Formula  Space group  System  Functional  Remark  Result
Mn2C  P63/mmc  on the lattice of Mn2N  optB88-vdW  -  density of states within about 0.2 eV of the Fermi energy 0.538 states/eV per atom
YCoOsGe2  I-4m2  -  DFT-r2SCAN  -  density of states within about 0.2 eV of the Fermi energy 0.410 states/eV per atom
La2Sb  I4/mmm  +2.4% biaxial strain in the (001) plane  DFT-PBEsol  -  density of states within about 0.2 eV of the Fermi energy 1.425 states/eV per atom; elastic strain energy 10.65 meV atom⁻¹; mean in-plane normal stress in the tension-positive convention 2.199 GPa
MoB  I41/amd  at 10 GPa  vdW-DF-cx  -  density of states within about 0.2 eV of the Fermi energy 0.314 states/eV per atom
Ta4ZnGaC2  P-6m2  -  mBEEF  -  density of states within about 0.2 eV of the Fermi energy 0.344 states/eV per atom
Am2O2BrCl  P4mm  +3% biaxial strain in the (100) plane, other dimensions held  DFT-PBEsol  doubtful  density of states within about 0.2 eV of the Fermi energy 1.631 states/eV per atom; spin polarisation near the Fermi level 100 %
Ca2Pd2Zn  Immm  +3.6% shear strain between [010] and [100]  r²SCAN+D3(BJ)  -  density of states within about 0.2 eV of the Fermi energy 0.394 states/eV per atom; elastic strain energy 3.135 meV atom⁻¹; shear stress σs 1.398 GPa
V2Fe  I4/mmm  -  r²SCAN+SOC  doubtful  density of states within about 0.2 eV of the Fermi energy 0.596 states/eV per atom; largest single-site spin moment (m_max) 2.007 μB; highest atom-resolved orbital moment mL in absolute value 0.031 μB
TiAgCuAl  F-43m  on the lattice of ScAgCuAl  DFT (LDA)  -  density of states within about 0.2 eV of the Fermi energy 0.513 states/eV per atom; mean carrier speed at the Fermi energy 4.228 10⁵ m/s
In2Sn7  P-31m  +1% biaxial strain in the (0001) plane  TM  -  density of states within about 0.2 eV of the Fermi energy 0.465 states/eV per atom
Ni2SSe2  R-3m  at 3 GPa  DFT-PBEsol  -  density of states within about 0.2 eV of the Fermi energy 0.593 states/eV per atom
Ni2SSe  P-4m2  -  DFT-r2SCAN  -  density of states within about 0.2 eV of the Fermi energy 0.496 states/eV per atom; mean carrier speed at the Fermi energy 1.440 10⁵ m/s
TaAg5  P-62m  -  DFT-PBEsol  -  density of states within about 0.2 eV of the Fermi energy 0.421 states/eV per atom
Co2AuAl4  Imm2  -  OFR2  -  density of states within about 0.2 eV of the Fermi energy 0.491 states/eV per atom
TiB  I41/amd  -  HISS  -  density of states within about 0.2 eV of the Fermi energy 0.296 states/eV per atom
AsSb2Te4  R-3m  -  LDA (VWN)  -  density of states within about 0.2 eV of the Fermi energy 0.567 states/eV per atom